| Formula | Case | Method | Remark | E(adsorbed products) − E(separated reactants) [eV] |
|---|---|---|---|---|
| amorphous HfO$_2$ with 6.7 × 10¹⁴ F atoms/cm² | reaction MoO2Cl2 → MoO2Cl* + Cl* at a full inhibitor layer of butanethiol (bound by BuSH + F* → C4H9S* + HF; 4.2 per nm²), less one molecule per cell,, supercell area of 1.19 nm² | optB88-vdW//r2SCAN+rVV10 | not checked against measurements; one patch of a glass that a learned potential made; other bonds change too; the slab has a lower form | -0.87 |